Computed values

When tetragonal Rb2PoI6 in I4/m is calculated with SG4 (remark: without LO-TO splitting), the highest Γ-point phonon frequency is 140 cm-1. We ran GGA-PBEsol on NaN3 in C2/m and found that its V/N is 14.6 A^3/atom. We ran SevenNet-0 (machine-learned potential) on rhombohedral Mg2LaNbO6 in R3 and found that its Hill shear modulus is 51.98 GPa, its E_Hill is 135.1 GPa, its elastic stiffness constant C11 is 206.6 GPa, its elastic stiffness constant C12 is 94.11 GPa, its elastic stiffness constant C13 is 64.98 GPa and its elastic stiffness constant C33 is 164.8 GPa. When monoclinic Al4SbN3 in P2_1 is calculated with AM05 (remark: doubtful: it includes the strain energy of another functional's geometry), the E_form is -0.78 eV/atom. When cubic LaYAuPd in F-43m (with the lattice vectors of LaYIrPd) is calculated with HSE, the calculated electronic band gap is 0.00 eV. We ran SevenNet-l3i5 (machine-learned potential) on In2GaAl3P6 in P31m and found that its bulk elastic modulus is 69 GPa. We ran HISS on hexagonal ZrCo3Si2 in P6/mmm and found that its V/N is 12.3 A^3/atom. When monoclinic TlCdFBr2 in P2_1/m is calculated with r2SCAN+rVV10, the V/N is 26.8 A^3/atom. When tetragonal Ta2Nb2Co4SiGe3 in I-42m is calculated with HSE, the calculated electronic band gap is 1.73 eV. When tetragonal ordered In0.5Al0.5P in P-4m2 (at 0.5 gigapascals) is calculated with GGA-PBEsol (remark: without LO-TO splitting), the highest Γ-point phonon frequency is 425 cm-1. When SrSF6 in C2 is calculated with GGA-PBEsol, the V/N is 14.7 A^3/atom. When cubic ordered Co3Si0.5Ge0.5 in Fm-3m is calculated with GGA-PBEsol, the calculated electronic band gap is 0.00 eV.